Computed values

| Compound | Case | Functional | Remark | ⁸⁹Y Fermi contact coupling a_iso [MHz] | Axial component b of the ⁸⁹Y hyperfine tensor (where A∥ = a + 2b) [MHz] |
|---|---|---|---|---|---|
| cubic Y2O3 | pair made of yttrium-site hafnium and yttrium-site hafnium, charge -1, spin 1/2, on the Y site with 6 O at a mean 2.28 Å and the Y site with 6 O at a mean 2.28 Å, about C1 symmetry, nucleus: Y with 6 O at 2.22 to 2.40 Å, 3.8 Å from the atom with the most spin | DD-PBE0 on HSE06 geometries | hardly checked against measurements for such a metal; the orbital term is left out, and may be large; the isotropic part lacks core polarization | -27.1 | -3.10 |